{"compound": "Mn2PdZn", "space_group": "P4/mmm", "method": "DFT (PBEsol)", "DOS near E_F (about ±0.4 eV) [states/eV per atom]": 0.804, "largest on-site spin moment [Bohr magnetons]": 3.518}
{"compound": "orthorhombic AsTaO2Se2", "space_group": "Cmmm", "method": "DFT-LDA", "DOS near E_F (about ±0.4 eV) [states/eV per atom]": 0.167}